r²SCAN predicts that Ti₃Ni₄Ge₂Si₂ in No. 71 has a σ_abs/V for a small spherical nanoparticle in water at λ = 400–700 nm of 13 μm²/μm³ and a σ_abs/V for a small spherical nanoparticle in water at λ = 700–1350 nm of 4.2 μm²/μm³. r²SCAN gives KSi₂N₃ in No. 36 an average Bader charge of K of 0.77 e, an average Bader charge of Si of 3.17 e and an average Bader charge of N of -2.37 e. r²SCAN predicts that Ca4AlSn3 in I4/mcm has a N(EF) with SOC of 0.12 per eV per atom. r²SCAN predicts that Y3Co2Au in P4/mmm has a calculated band gap with SOC of 0.00 eV. r²SCAN predicts that Ir-193 Mossbauer data on Fe₂Ni₃Ir₂ in No. 12 has an isomer shift at Ir nuclei with respect to a metallic Ir absorber of 0.72 mm/s. r²SCAN gives MgHfZn₆ in No. 38 a reflectance at 450 nm of 61 %, a reflectance at 550 nm of 62 %, a reflectance at 633 nm of 61 % and a reflectance at 650 nm of 60 %. r2SCAN+rVV10 predicts that SrCaMgAs₂ in No. 36 has a bulk modulus divided by modulus of rigidity of 1.46, a longitudinal elastic wave velocity (vl) of 4.78 km/s, a S-wave velocity VS of 2.86 km/s, an average elastic wave velocity vm of 3.17 km/s, a Debye characteristic temperature of 317 K and a minimum lattice contribution to the thermal conductivity of 0.66 W/(m K). r²SCAN gives CuTaVS₄ in No. 74 a Cu–S nearest-neighbor distance of 2.23 Å, a Ta–S nearest-neighbor distance of 2.44 Å and a V–S nearest-neighbor distance of 2.45 Å. r2SCAN+rVV10 predicts that WSe2 in P63mc has a me* (∥ ab) of 0.63 mₑ and a me*[001] of 0.47 mₑ. r2SCAN+U shifted to the HSE06 gap gives SrFeBP₂O₈(OH)₂ in No. 15 a refractive index n (λ → ∞) of 1.70, a clamped-ion dielectric permittivity ε(∞) of 2.90, a refractive index at 589 nm of 1.73, a birefringence in the long-wavelength limit of 0.038, a birefringence Δn at 589 nm of 0.046 and an Abbe coefficient of 32. r²SCAN predicts that CuZn₂AlSe₄ in No. 121 has a principal EFG component Vzz at the Se site of -7.24 ×10²¹ V/m² and an asymmetry parameter of the electric field gradient at Se of 0.81. r²SCAN gives Ti₅MoIn₂ in No. 139 a log-log slope of magnetic moment versus volume of 1.15 and a B of 123 GPa. r²SCAN gives Sr₆In₂O in No. 225 an ε2^inter(3 eV) of 4.0 and an ε2^inter(5 eV) of 4.3. HSE gives quadruple perovskite Cu₃Mn₄ThO₁₂ a maximum magnitude of the atomic-sphere moment μ(Mn) of 3.15 μB and a maximum magnitude of the atomic-sphere moment μ(Cu) of 0.72 μB. r²SCAN predicts that BiTaO₄ in No. 30 has an average Bader charge of Bi of 2.06 e, an average Bader charge of Ta of 2.97 e and an average Bader charge of O of -1.26 e. r²SCAN gives CrAu₆Zn in No. 123 a largest sphere-integrated spin magnetic moment of 3.88 μB. r2SCAN+U predicts that WO(PO₄) in No. 19 has a conduction-band density-of-states effective mass of 3.8 mₑ, an effective density of states for electrons at T = 300 K of 1.8e+20 cm^-3, an E(next same-spin CB) − E(lowest CB) of 0.00 eV, an energy of the opposite-spin conduction band minimum above the CBM of 0.63 eV, a hole eff. mass of 1.6 mₑ and a hole density-of-states effective mass of 4.5 mₑ. r²SCAN gives Zr₆SnBi in No. 200 an average Bader charge of Zr of 0.54 e, an average Bader charge of Sn of -1.69 e and an average Bader charge of Bi of -1.55 e. r²SCAN predicts that CaRh₂Ge₂ in No. 129 has an atomic volume of 17.8 Å³/atom. r²SCAN predicts that Cu₄Au₅Al in No. 123 has a ρ of 14.2 g/cc. r²SCAN predicts that Lu₂Os₂Si₂C in No. 12 has a 3p-projected electron count per Si site in the occupied bands of 2.8, an EF-referenced center of mass of the occupied Si 3p partial DOS of -4.19 eV, a 2p-projected electron count per C site in the occupied bands of 3.2 and an EF-referenced center of mass of the occupied C 2p partial DOS of -5.19 eV. r²SCAN gives Ni₄Ga₃Al in No. 146 a Ni–Al nearest-neighbor distance of 2.39 Å and a Ni–Ga nearest-neighbor distance of 2.39 Å. r²SCAN gives RbSr₂RuO₅ in No. 71 an effective electron mass in the a direction of 1.3 mₑ, a me*[001] of 19 mₑ and a me* along b of 34 mₑ. r²SCAN gives Mn₃Ir in No. 11 a net magnetization of 0.00 μB per atom.